DFT results

At the PET-OMat-S (machine-learned potential) level, SrPbCrNbO6 (No. 216) (-1.5% isotropic strain within the (001) plane) shows an atomic volume of 12.7 Å^3/atom.
According to GGA-PBEsol, Sc2AlBiO6 (No. 146) (+2% isotropic strain within the (0001) plane) has a unit-cell parameter a of 5.492 Å, a unit-cell parameter c of 13.47 Å, a volumetric mass density of 5.972 g cm⁻³, an average nearest-neighbor distance ⟨d_NN⟩ of 2.026 Å, a minimum first-shell coordination distance d_min of Bi of 2.331 Å and a longest center-to-vertex distance in the Bi coordination polyhedron of 2.482 Å.
According to DFT-LDA, SnPbSeTe (No. 160) (-2.4% [0001] uniaxial strain) has an atomic volume of 28.5 Å^3/atom.
According to GGA-PBEsol, RhAl3 (No. 187) (lattice fixed to that of CoAl3) has an average nearest-neighbor distance ⟨d_NN⟩ of 2.562 Å and a mean bond length between the Rh site and its 6 nearest neighbours of 2.503 Å.
According to r2SCAN meta-GGA, zinc metasilicate (No. 72) (uniaxial [100] strain of +1.5%, laterally clamped) has a conduction-band effective mass of 0.47 m_e.
At the MACE-MPA-0 (machine-learned potential) level, Sr3Zr2SnO9 (No. 123) shows a Hill shear modulus of 85.71 GPa, a modulus of elasticity (Hill average) of 215.5 GPa, a second-order elastic constant C11 of 295.7 GPa, a second-order elastic constant C12 of 72.88 GPa, a second-order elastic constant C13 of 74.12 GPa and a second-order elastic constant C33 of 298.8 GPa.
At the PET-OMat-S (machine-learned potential) level, TaNb3N4 (No. 6) (-1% [010] uniaxial strain) shows an atomic volume of 13.3 Å^3/atom.
According to PET-OMAD-S (machine-learned potential), YIn2N3 (No. 71) has a formation enthalpy of -0.53 eV/atom.